Task: estimate the r2SCAN result for Tc on Si's site in diamond cubic Si (Fd-3m) (net spin 2 μB at charge +1 and 1 μB at charge 0) (remark: one charge would lose its carrier to a band; such values missed their lab check).
Answer: Franck–Condon energy EFC in final charge state +1, from the ground-state geometry of initial charge state 0 0.06 eV, Huang–Rhys factor S for relaxation in charge state +1 from the geometry of charge state 0 1.6, energy of the effective phonon mode at charge +1, 1D configuration coordinate for the +1/0 transition 34 meV, Franck–Condon energy EFC in final charge state 0, from the ground-state geometry of initial charge state +1 0.06 eV, Huang–Rhys factor S for relaxation in charge state 0 from the geometry of charge state +1 1.7 and energy of the effective phonon mode at charge 0, 1D configuration coordinate for the +1/0 transition 36 meV

Task: estimate the DD-r2SCAN result for interstitial P in zinc-blende InP (F-43m) (net spin 0 μB at charge +1 and 1 μB at charge 0) (remark: a lower electronic state was found; from an extrapolated curve; such values missed their lab check).
Answer: Franck–Condon energy EFC in final charge state 0, from the ground-state geometry of initial charge state +1 1.01 eV

Q: What does r2SCAN give for the (Ba(Hf)–F(O)) defect complex in monoclinic HfO2 (on O bonded to 3 Hf at 2.08 Å on average, magnetization 1 μB per cell at charge 0 and 0 μB per cell at charge -1) (remark: one charge is never the lowest (negative U); from an extrapolated curve; such values missed their lab check)?
A: The Franck–Condon energy EFC in final charge state 0, from the ground-state geometry of initial charge state -1 is 0.91 eV and the Huang–Rhys factor S for relaxation in charge state 0 from the geometry of charge state -1 is 39.

Q: What does DD-r2SCAN give for the (Hf(In)–V(O)) defect complex in c-In2O3 (on In bonded to 6 O at 2.19 Å on average, magnetization 0 μB per cell at charge +3 and 1 μB per cell at charge +2) (remark: the pair isn't bound at some charges; such values missed their lab check)?
A: The Franck–Condon energy EFC in final charge state +3, from the ground-state geometry of initial charge state +2 is 0.88 eV, the Huang–Rhys factor S for relaxation in charge state +3 from the geometry of charge state +2 is 32, the energy of the effective phonon mode at charge +3, 1D configuration coordinate for the +3/+2 transition is 23 meV and the energy of the effective phonon mode at charge +2, 1D configuration coordinate for the +3/+2 transition is 20 meV.

Q: What does r2SCAN give for Ru(Ti) in antiferrodistortive SrTiO3 (spin magnetic moments of 1 and 0 μB in charge states -1 and -2, respectively) (remark: depends on the cell's size; may include a distortion of the host itself; such values missed their lab check)?
A: The Franck–Condon energy EFC in final charge state -1, from the ground-state geometry of initial charge state -2 is 0.50 eV, the Huang–Rhys factor S for relaxation in charge state -1 from the geometry of charge state -2 is 8.5, the energy of the effective phonon mode at charge -1, 1D configuration coordinate for the -1/-2 transition is 36 meV, the Franck–Condon energy EFC in final charge state -2, from the ground-state geometry of initial charge state -1 is 0.50 eV, the Huang–Rhys factor S for relaxation in charge state -2 from the geometry of charge state -1 is 8.5 and the energy of the effective phonon mode at charge -2, 1D configuration coordinate for the -1/-2 transition is 37 meV.

Q: What does DD-r2SCAN give for interstitial Ag in α-Al2O3 (R-3c) (net spin 0 μB at charge +1 and 1 μB at charge 0) (remark: the same atoms are lower as another defect; one charge is never the lowest (negative U); such values missed their lab check)?
A: The Franck–Condon energy EFC in final charge state +1, from the ground-state geometry of initial charge state 0 is 1.68 eV, the Huang–Rhys factor S for relaxation in charge state +1 from the geometry of charge state 0 is 53, the energy of the effective phonon mode at charge +1, 1D configuration coordinate for the +1/0 transition is 26 meV, the energy of the effective phonon mode at charge 0, 1D configuration coordinate for the +1/0 transition is 34 meV and the 0 K emission peak width (FWHM) for capture of a VBM hole by the 0 charge state is 0.62 eV.

Task: estimate the HSE06 result for V(W) in 2H-WSe2 (P6_3/mmc, no. 194) (spin magnetic moments of 2 and 1 μB in charge states -2 and -3, respectively) (remark: the spin is unsure; an unsure charge correction; such values missed their lab check).
Answer: Franck–Condon energy EFC in final charge state -2, from the ground-state geometry of initial charge state -3 0.08 eV, Huang–Rhys factor S for relaxation in charge state -2 from the geometry of charge state -3 6.8, energy of the effective phonon mode at charge -2, 1D configuration coordinate for the -2/-3 transition 11 meV, Franck–Condon energy EFC in final charge state -3, from the ground-state geometry of initial charge state -2 0.04 eV, Huang–Rhys factor S for relaxation in charge state -3 from the geometry of charge state -2 3.8 and energy of the effective phonon mode at charge -3, 1D configuration coordinate for the -2/-3 transition 10 meV

Task: estimate the DD-r2SCAN result for P on C's site next to P on Si's site in 4H-SiC (P63mc) (on the hexagonal site of C and the quasi-cubic site of Si, net spin 0 μB at charge +2 and 1 μB at charge +1) (remark: one charge is never the lowest (negative U); the pair isn't bound at some charges; from an extrapolated curve; such values missed their lab check).
Answer: Franck–Condon energy EFC in final charge state +1, from the ground-state geometry of initial charge state +2 0.51 eV and Huang–Rhys factor S for relaxation in charge state +1 from the geometry of charge state +2 10

Q: What does HISS give for Fe(Y) in cubic Y2O3 (Ia-3, no. 206) (on Y bonded to 6 O at 2.28 Å on average, magnetization 5 μB per cell at charge 0 and 4 μB per cell at charge -1) (remark: such values missed their lab check)?
A: The Franck–Condon energy EFC in final charge state 0, from the ground-state geometry of initial charge state -1 is 1.36 eV, the Huang–Rhys factor S for relaxation in charge state 0 from the geometry of charge state -1 is 24, the energy of the effective phonon mode at charge 0, 1D configuration coordinate for the 0/-1 transition is 53 meV, the Franck–Condon energy EFC in final charge state -1, from the ground-state geometry of initial charge state 0 is 1.35 eV, the Huang–Rhys factor S for relaxation in charge state -1 from the geometry of charge state 0 is 26 and the energy of the effective phonon mode at charge -1, 1D configuration coordinate for the 0/-1 transition is 47 meV.

Q: What does HISS give for a vacancy of Ga next to interstitial H in beta-Ga2O3 (C2/m) (on the Ga site with 4 O neighbours at a mean 1.84 Å, net spin 2 μB at charge 0 and 1 μB at charge -1, in a metastable form at charge 0) (remark: one charge is never the lowest (negative U); the spin is unsure; such values missed their lab check)?
A: The Franck–Condon energy EFC in final charge state 0, from the ground-state geometry of initial charge state -1 is 1.34 eV, the Huang–Rhys factor S for relaxation in charge state 0 from the geometry of charge state -1 is 34, the energy of the effective phonon mode at charge 0, 1D configuration coordinate for the 0/-1 transition is 35 meV, the Franck–Condon energy EFC in final charge state -1, from the ground-state geometry of initial charge state 0 is 1.63 eV, the Huang–Rhys factor S for relaxation in charge state -1 from the geometry of charge state 0 is 38 and the energy of the effective phonon mode at charge -1, 1D configuration coordinate for the 0/-1 transition is 39 meV.

Q: What does DD-r2SCAN give for Tc(Zr) in monoclinic ZrO2 (spin magnetic moments of 1 and 0 μB in charge states -4 and -5, respectively) (remark: one charge is never the lowest (negative U); such values missed their lab check)?
A: The Franck–Condon energy EFC in final charge state -4, from the ground-state geometry of initial charge state -5 is 0.85 eV, the Huang–Rhys factor S for relaxation in charge state -4 from the geometry of charge state -5 is 20, the energy of the effective phonon mode at charge -4, 1D configuration coordinate for the -4/-5 transition is 35 meV, the Franck–Condon energy EFC in final charge state -5, from the ground-state geometry of initial charge state -4 is 0.79 eV, the Huang–Rhys factor S for relaxation in charge state -5 from the geometry of charge state -4 is 18 and the energy of the effective phonon mode at charge -5, 1D configuration coordinate for the -4/-5 transition is 34 meV.

Q: What does HSE06 give for the (B(Si)–Ge(Si)) defect complex in α-quartz SiO2 (spin magnetic moments of 1 and 0 μB in charge states 0 and -1, respectively) (remark: such values missed their lab check)?
A: The Franck–Condon energy EFC in final charge state 0, from the ground-state geometry of initial charge state -1 is 1.01 eV, the Huang–Rhys factor S for relaxation in charge state 0 from the geometry of charge state -1 is 29, the energy of the effective phonon mode at charge 0, 1D configuration coordinate for the 0/-1 transition is 26 meV, the Franck–Condon energy EFC in final charge state -1, from the ground-state geometry of initial charge state 0 is 2.38 eV, the Huang–Rhys factor S for relaxation in charge state -1 from the geometry of charge state 0 is 36 and the energy of the effective phonon mode at charge -1, 1D configuration coordinate for the 0/-1 transition is 61 meV.

Q: What does DD-r2SCAN give for Bi(Ti) in anatase (TiO2) (spin magnetic moments of 1 and 0 μB in charge states 0 and -1, respectively) (remark: one charge is never the lowest (negative U); such values missed their lab check)?
A: The Franck–Condon energy EFC in final charge state 0, from the ground-state geometry of initial charge state -1 is 0.90 eV, the Huang–Rhys factor S for relaxation in charge state 0 from the geometry of charge state -1 is 16, the energy of the effective phonon mode at charge 0, 1D configuration coordinate for the 0/-1 transition is 50 meV, the Franck–Condon energy EFC in final charge state -1, from the ground-state geometry of initial charge state 0 is 0.92 eV, the Huang–Rhys factor S for relaxation in charge state -1 from the geometry of charge state 0 is 16 and the energy of the effective phonon mode at charge -1, 1D configuration coordinate for the 0/-1 transition is 50 meV.

Task: estimate the HSE06 result for Fe(i) in GeSi3 (P-4m2, no. 115) (alloy with ordered site occupancies) (remark: a lower state may be missing; unreliable, as a larger cell changes the relaxation energy greatly; this method missed its lab check on levels).
Answer: Franck–Condon relaxation energy on hole trapping by the 0 charge state 0.13 eV

Task: estimate the HISS result for the (C(Si)–Ge(Si)) defect complex in beta-Si3N4 (total magnetic moment 1 μB for q = +1 and 0 μB for q = 0, metastable configuration at q = 0) (remark: such values missed their lab check).
Answer: Franck–Condon energy EFC in final charge state 0, from the ground-state geometry of initial charge state +1 1.61 eV

Q: What does DD-r2SCAN give for S on O's site next to a vacancy of O in wurtzite ZnO (P63mc) (net spin 0 μB at charge +2 and 1 μB at charge +1, in a metastable form at charge +1) (remark: one charge is never the lowest (negative U); such values missed their lab check)?
A: The Franck–Condon energy EFC in final charge state +2, from the ground-state geometry of initial charge state +1 is 1.31 eV, the Huang–Rhys factor S for relaxation in charge state +2 from the geometry of charge state +1 is 82, the energy of the effective phonon mode at charge +2, 1D configuration coordinate for the +2/+1 transition is 14 meV, the energy of the effective phonon mode at charge +1, 1D configuration coordinate for the +2/+1 transition is 16 meV and the 0 K emission peak width (FWHM) for capture of a VBM hole by the +1 charge state is 0.41 eV.

Q: What does DD-r2SCAN give for V(Sn) in rutile SnO2 (total magnetic moment 1 μB for q = -1 and 2 μB for q = -2, metastable configuration at q = -1) (remark: may be a broken-symmetry spin state; one charge is never the lowest (negative U); such values missed their lab check)?
A: The Franck–Condon energy EFC in final charge state -1, from the ground-state geometry of initial charge state -2 is 1.15 eV, the Huang–Rhys factor S for relaxation in charge state -1 from the geometry of charge state -2 is 32, the energy of the effective phonon mode at charge -1, 1D configuration coordinate for the -1/-2 transition is 30 meV, the Franck–Condon energy EFC in final charge state -2, from the ground-state geometry of initial charge state -1 is 1.34 eV, the Huang–Rhys factor S for relaxation in charge state -2 from the geometry of charge state -1 is 33 and the energy of the effective phonon mode at charge -2, 1D configuration coordinate for the -1/-2 transition is 36 meV.

Task: estimate the HISS result for vanadium (V, which isn't a vacancy) on Ge's site in rutile GeO2 (P42/mnm) (net spin 0 μB at charge +1 and 1 μB at charge 0) (remark: such values missed their lab check).
Answer: Franck–Condon energy EFC in final charge state +1, from the ground-state geometry of initial charge state 0 0.96 eV, Huang–Rhys factor S for relaxation in charge state +1 from the geometry of charge state 0 22, energy of the effective phonon mode at charge +1, 1D configuration coordinate for the +1/0 transition 36 meV, Franck–Condon energy EFC in final charge state 0, from the ground-state geometry of initial charge state +1 1.33 eV, Huang–Rhys factor S for relaxation in charge state 0 from the geometry of charge state +1 29 and energy of the effective phonon mode at charge 0, 1D configuration coordinate for the +1/0 transition 39 meV

Task: estimate the HSE06 result for the (Si(Ge)–H(i)) defect complex in Ge (spin magnetic moments of 0 and 1 μB in charge states +1 and 0, respectively) (remark: one charge is never the lowest (negative U); such values missed their lab check).
Answer: Franck–Condon energy EFC in final charge state +1, from the ground-state geometry of initial charge state 0 0.05 eV, Huang–Rhys factor S for relaxation in charge state +1 from the geometry of charge state 0 2.8, energy of the effective phonon mode at charge +1, 1D configuration coordinate for the +1/0 transition 18 meV, energy of the effective phonon mode at charge 0, 1D configuration coordinate for the +1/0 transition 17 meV and 0 K emission peak width (FWHM) for capture of a VBM hole by the 0 charge state 0.08 eV

Task: estimate the DD-r2SCAN result for the (V(O)–V(O)) defect complex in HfZrO4 (Pc, no. 7) (O sites coordinated by 2 Hf + 1 Zr (mean bond 2.11 Å) and by 2 Hf + 2 Zr (mean bond 2.19 Å), magnetic moment 1 μB for q = +3 and 0 μB for q = +2, q = +3 in its metastable geometry) (remark: one charge is never the lowest (negative U); the pair isn't bound at some charges; such values missed their lab check).
Answer: Franck–Condon energy EFC in final charge state +3, from the ground-state geometry of initial charge state +2 1.02 eV, Huang–Rhys factor S for relaxation in charge state +3 from the geometry of charge state +2 29, energy of the effective phonon mode at charge +3, 1D configuration coordinate for the +3/+2 transition 29 meV, Franck–Condon energy EFC in final charge state +2, from the ground-state geometry of initial charge state +3 0.99 eV, Huang–Rhys factor S for relaxation in charge state +2 from the geometry of charge state +3 27 and energy of the effective phonon mode at charge +2, 1D configuration coordinate for the +3/+2 transition 29 meV

Task: estimate the DD-r2SCAN result for C(O) in A-La2O3 (total magnetic moment 0 μB for q = +4 and 1 μB for q = +3, metastable configuration at q = +4) (remark: one charge is never the lowest (negative U); such values missed their lab check).
Answer: Franck–Condon energy EFC in final charge state +4, from the ground-state geometry of initial charge state +3 1.38 eV, Huang–Rhys factor S for relaxation in charge state +4 from the geometry of charge state +3 41, energy of the effective phonon mode at charge +4, 1D configuration coordinate for the +4/+3 transition 30 meV, Franck–Condon energy EFC in final charge state +3, from the ground-state geometry of initial charge state +4 1.32 eV, Huang–Rhys factor S for relaxation in charge state +3 from the geometry of charge state +4 42 and energy of the effective phonon mode at charge +3, 1D configuration coordinate for the +4/+3 transition 27 meV

Q: What does HSE06 give for P(B) in zinc blende BAs (remark: unreliable, as a larger cell changes the relaxation energy greatly)?
A: The Franck–Condon relaxation energy on hole trapping by the +1 charge state is 0.21 eV.

Q: What does HSE06 give for Ag(Mg) in MgO (spin magnetic moments of 2 and 1 μB in charge states +1 and 0, respectively) (remark: such values missed their lab check)?
A: The Franck–Condon energy EFC in final charge state +1, from the ground-state geometry of initial charge state 0 is 1.08 eV, the Huang–Rhys factor S for relaxation in charge state +1 from the geometry of charge state 0 is 16, the energy of the effective phonon mode at charge +1, 1D configuration coordinate for the +1/0 transition is 58 meV, the Franck–Condon energy EFC in final charge state 0, from the ground-state geometry of initial charge state +1 is 1.19 eV, the Huang–Rhys factor S for relaxation in charge state 0 from the geometry of charge state +1 is 17 and the energy of the effective phonon mode at charge 0, 1D configuration coordinate for the +1/0 transition is 61 meV.

Q: What does HSE06 give for Mn on Hf's site in HfSiO4 (I41/amd) (net spin 4 μB at charge -1 and 5 μB at charge -2) (remark: such values missed their lab check)?
A: The Franck–Condon energy EFC in final charge state -1, from the ground-state geometry of initial charge state -2 is 1.22 eV, the Huang–Rhys factor S for relaxation in charge state -1 from the geometry of charge state -2 is 30, the energy of the effective phonon mode at charge -1, 1D configuration coordinate for the -1/-2 transition is 33 meV, the Franck–Condon energy EFC in final charge state -2, from the ground-state geometry of initial charge state -1 is 1.41 eV, the Huang–Rhys factor S for relaxation in charge state -2 from the geometry of charge state -1 is 38 and the energy of the effective phonon mode at charge -2, 1D configuration coordinate for the -1/-2 transition is 32 meV.